DFT results

Si | r2SCAN meta-GGA | D_calc 2.31 g/cc | decomposition energy ΔE_d (compound minus competing phases) 0 meV atom⁻¹ | crystal binding energy relative to isolated atoms 4.67 eV per atom [expt.: density = 2328 kg/m³ (300 K, n-type), cohesive energy = 108.9 kcal/mol (diamond, atomization energy)]
La2LiO3 [Immm] | r2SCAN meta-GGA | D_calc 6.40 g/cc | decomposition energy ΔE_d (compound minus competing phases) 20 meV atom⁻¹ | crystal binding energy relative to isolated atoms 6.04 eV per atom | N(E_F) 0.21 per eV per atom
Al4Ga4Cu3Ni [I-42m] | r2SCAN meta-GGA | D_calc 5.72 g/cc | decomposition energy ΔE_d (compound minus competing phases) 23 meV atom⁻¹ | crystal binding energy relative to isolated atoms 3.74 eV per atom | N(E_F) 0.28 per eV per atom
Ni2TiSc [Fm-3m] | r2SCAN meta-GGA | D_calc 6.05 g/cc | decomposition energy ΔE_d (compound minus competing phases) 83 meV atom⁻¹ | crystal binding energy relative to isolated atoms 4.87 eV per atom | N(E_F) 0.92 per eV per atom